Cu2ZnCl4 (space group P-42m) (with the lattice vectors of Cu2ZnBr4) was studied in DFT-HSE06, where its calculated bandgap energy equals 2.90 eV.

Within DFT (LDA), Rh2ZnIn (space group P4/mmm) (+2% (110) biaxial strain, out-of-plane dimension fixed) is found to have a calculated bandgap energy of 0.00 eV.

Sn5Se7 (space group C2/m) was studied in DFT-PBEsol, where its average volume per atom equals 26.0 Å³/atom.

Within DFT-PBEsol, Ta2Nb3VAsP5 (space group Cm) is found to have a formation energy per atom of -0.97 eV/atom.